Compound; Space group; System; Theory; Calculated band gap [eV]; experiment
ilmenite-type zinc metatitanate; No. 148; -; r²SCANh; 4.43; band gap 3.06 eV
Fe₂CuAuO₄; No. 187; +2.4% biaxial strain in the (0001) plane; HSE12; 1.59; -
TaFeLaBaO₆; No. 82; -; r²SCAN-L; 0.00; -
iridium oxide (IrO₂); No. 136; -; vdW-DF-C09; 0.00; band gap 0 eV (rutile, metallic, no gap)
Cs2AgRhCl6; Fm-3m; on the lattice of Rb2AgRhCl6; DFT-HSE06; 2.33; -
AlAg₂Ca₃; No. 123; -; DFT-PBEsol; 0.00; -
W₃NbS₄Se₄; No. 187; -3% biaxial strain in the (0001) plane; HSE06+D3(BJ); 0.00; -
Li2PbMnCl6; P-1; spins 120° spiral; DFT (LDA); 1.67; -
PbInScCl₆; No. 149; -; OFR2; 2.88; -
PdCoTi₆; No. 139; -; r²SCAN+rVV10; 0.00; -
CuFr₂Cl₅; No. 123; -; DFT-r2SCAN; 0.00; -
CF4; C2/c; -; M11; 17.39; -
GaNi₅P; No. 123; on the lattice of Pd5GaP; HSEsol; 0.00; -
Ga₂Cu₂STe₃; No. 1; -; M08-SO; 3.47; -
GeSi₃; No. 59; -; HSE03; 0.96; -
Na₂H₄InO₄F; No. 129; -; GW (G0W0 from r²SCAN); 6.24; -